Calculated properties

Calculations on atomic O adsorbed on α-quartz SiO2(0001) with 9.7 geminal silanols per nm² (coverage 0.70 per nm²) with HSE06-D3//r²SCAN+rVV10 (remark: the same calculation in r2SCAN+rVV10 missed its lab check; at best metastable, as a reacted form is lower in r2SCAN+rVV10; a bond of the surface opens) yield an adsorption energy (negative if bound) of -0.85 eV and a binding energy relative to ½ O2 (negative = more stable than ½ O2) of 1.87 eV.
With rev-vdW-DF2//r²SCAN+rVV10, we obtain for atomic O adsorbed on bare β-Si3N4(0001) (coverage 0.67 per nm²) (remark: not checked against measurements; the surface is metastable, as it has a lower form; a bond of the surface opens) an adsorption energy (negative if bound) of -4.71 eV and a binding energy relative to ½ O2 (negative = more stable than ½ O2) of -1.62 eV.
Calculations on InMe3 adsorbed on 4H-SiC(0001), with one OH on each top Si atom (coverage 1.02 per nm², intact) with RPBE-D3//r²SCAN+rVV10 (remark: not checked against measurements; an idealized termination) yield an adsorption energy (negative if bound) of -0.53 eV.
With rev-vdW-DF2, we obtain for SiBr3I adsorbed on tetragonal MoSi2(110) with mixed Mo/Si termination (remark: this method missed its lab check) an adsorption energy E_ads (negative = bound) of -2.76 eV and a formation energy with HBr(g), SiH4(g), HI(g) and H2(g) as reference species of -5.66 eV.